Computed values

We ran RPA@r2SCAN on PtPdZrSi2 (space group I-4m2, no. 119) and found that its energy of mixing from ZrPt2Si2 and ZrPd2Si2 in the I4/mmm structure is -13.29 meV/atom.